DFT results

| compound | symmetry | theory | remark | formation energy from the elements [eV/atom] | experiment |
|---|---|---|---|---|---|
| monoclinic CoCu$_{2}$Au$_{3}$In$_{6}$ | P2/m, monoclinic | DFT-LDA | doubtful: it includes the strain energy of another functional's geometry | -0.04 | - |
| tetragonal TiNbC$_{2}$ | P4/mmm, tetragonal | SevenNet-l3i5 (machine-learned potential) | - | -0.74 | - |
| trigonal Hf$_{2}$ZrS$_{3}$Se$_{3}$ | P3m1, trigonal | r2SCAN+D3(BJ) | - | -1.73 | - |
| α-aluminum(III) oxide | - | GGA-PBEsol | doubtful: it includes the strain energy of another functional's geometry | -3.15 | formation enthalpy -1674 kJ/mol (Cr2O3 type, 298 K) |